DFT results

Calculations on ThCoSi in #109 (wavelength: 633, thickness: 10) with PBEsol, from the optical spectrum yield a free-carrier plasma frequency ωp of 2.29 eV.